Within GGA-PBEsol, the (11-20) surface of GeSiCSn [R3m] (5.6 Å film) is found to have a density of states N(E) averaged over approximately E_F ± 0.2 eV of 0.425 states/eV per atom.
Within DFT-LDA, a 2D slab of black As (2 monolayers) (remark: doubtful) is found to have a density of states N(E) averaged over approximately E_F ± 0.2 eV of 0.049 states/eV per atom.